First-principles data

r2SCAN+rVV10 gives polar orthorhombic Hf0.5Zr0.5O2 (space group 29) with a cation-site Ti fraction of 9.38% (zero pressure, one Zr15Hf14Ti3O64 SQS) a mean Born effective charge on Ti atoms of 5.29 e, a mean Born effective charge on Hf atoms of 5.30 e, a mean Born effective charge on Zr atoms of 5.36 e and a mean Born effective charge on O atoms of -2.66 e.